Q: What does DD-PBE0 on HSE06 geometries give for interstitial O in 4H-SiC [P63mc] (4H polytype, charge -1, spin 1/2, about Cs symmetry, nucleus: C with 4 Si at 1.88 to 1.89 Å, 4.47 Å from the atom with the most spin, mean of 2 alike) (remark: this charge is never the stable one; probably depends on the cell's size)?
A: The isotropic ¹³C hyperfine coupling constant is 24.9 MHz, the axial component b of the carbon-13 hyperfine tensor (A∥ = a + 2b) is 1.04 MHz and the atomic spin population (Voronoi partitioning) is 0.013 electrons.